r2SCAN-D4//PBE0-D3(BJ) predicts that the gas-phase reaction ZnH(SiH3) → Zn + SiH4 (remark: not checked against measurements) has a single-step enthalpy barrier at 298 K of 248.3 kJ mol⁻¹.
ωB97M-V//ωB97X-D3(BJ) gives the gas-phase dissociative ionization e⁻ + Hf(MeCp)(NMe2) → Hf(MeCp) + NMe2⁺ + 2 e⁻ (remark: not checked against measurements; a ground state's spin is unsure; spin-contaminated; the ion is taken intact, though it has a lower isomer) a 0 K thermochemical threshold energy of 12.68 eV.
r2SCAN predicts that w-Al0.83Sc0.17N:Gd with Gd at 12.5% of cation sites (σ = 0, single SQS configuration, Al34Sc8Gd6N48) (remark: the same calculation in HSE06 missed its lab check; 4f levels left out) has a calculated energy band gap (counting any defect levels) of 3.55 eV.
optB88-vdW//r2SCAN+rVV10 gives RuO4 adsorbed on a full inhibitor layer of (dimethylamino)trimethylsilane (bound by SiMe3(NMe2) → SiC5H14N* + ½ H2; 1.9 per nm²) on bare ruthenium(0001) (cell footprint 1.57 nm²) (remark: not checked against measurements; the inhibitors move aside, over an unknown barrier) an adsorption energy of the intact molecule, negative when bound of -2.37 eV.
r2SCAN ΔSCF gives an N atom (bonded to 4 Ti at 1.96 to 2.05 Å; 4.7 Å from the defect's centre; in the electrode's outer plane) at Al on Ti's site (2.0 Å into the amorphous Al2O3 from the electrode's outer plane) in a stack of TiN(001)/a-Al2O3/TiN(001) MIM structure with 5.2 added oxygen atoms per nm² (remark: atoms' shifts narrowly missed their lab check; one small model of the interface; the stack has a lower, rebuilt form; includes a wider rearrangement of the stack; atoms move off their sites) a N 1s XPS peak position in binding energy (E_F = 0, calibrated to one measured peak) of 396.04 eV and a N 1s binding energy shift with respect to the average peak position within the electrode without the defect of -1.25 eV.
r2SCAN+rVV10 predicts that the reaction Ru(chd)(CO)3 → C9H7O3Ru* + H* (by C-H scission, on the surface's metal atoms; Ru(chd)(CO)3 = tricarbonyl(1,3-cyclohexadiene)ruthenium) at a full inhibitor layer of acetic acid (bound by AcOH → C2H3O2* + ½ H2; 5.6 per nm²) on clean TiN(100) surface (cell footprint 1.78 nm²) (remark: not checked against measurements; from a constrained structure, not a true saddle; its electronic state is in doubt) has a ΔE‡ (from the adsorbed state) of 3.93 eV.
LAK on r2SCAN geometries predicts that an In atom (bonded to 6 O at 2.13 to 2.24 Å) in amorphous multicomponent oxide with In, Ga and Zn cations in a mole ratio of 2:2:1 (defect-free, melt-quenched sample 3) (remark: such values missed their lab check, which had only other elements; a learned potential made the glass; the sign means little, as η is near 1) has a ¹¹⁵In nuclear quadrupole coupling constant (C_Q) of 127 MHz.
RPBE//rev-vdW-DF2 gives MoO(C6H6) on Mo(110) (remark: the same calculation in rev-vdW-DF2 missed its lab check) a formation energy ΔE_f with respect to solid molybdenum and gaseous CH4, H2O and H2 of 6.02 eV.
PBEsol on HSE06 geometries predicts that H(i)-H(i) in baddeleyite (zirconium(IV) oxide) (charge +1, spin 1/2, about C1 symmetry, nucleus: Zr with 7 O at 2.04 to 2.32 Å, 4.0 Å from the atom with the most spin) (remark: this charge is never the stable one) has an integrated spin magnetization in the atom's Voronoi volume of 0.035 electrons.
ωB97M-V without VV10//ωB97X-D3(BJ) gives gaseous FeMe2 (name: dimethyliron) (remark: not checked against measurements) a rotationally averaged electronic polarisability in the static limit of 8.44 Å³.
RPBE predicts that O(N)-V(N) in theta-tantalum(III) nitride (in the most stable geometry along its diffusion pathway) (remark: a rival form or path lies close; not checked against measurements) has a V_rel of 0.5 Å³.
r2SCAN with semicore states predicts that a Ga atom (bonded to 4 O at 1.81 to 1.88 Å) (the higher in coupling of 2 such) in amorphous InGaZnO4 with a low mass density of 5.53 g cm⁻³ (defect-free, melt-quenched sample 8) (remark: such values missed their lab check; a learned potential made the glass) has a ⁷¹Ga quadrupole coupling C_Q (eQV_zz/h) of 20.9 MHz.